compound, space group, case, method, result
CuCl, I41/amd, -, r²SCAN, net magnetic moment μ 0.00 Bohr magnetons per atom
germanium disulphide, Pbam, "gap: HSE06, wavelength: 589, thickness: 500", "r2SCAN with independent particles and HSE06's gap, at 589 nm", refractive index at 589 nm (for photon energies below the direct gap) 2.41; birefringence at 589 nm (if below the direct band gap) 0.104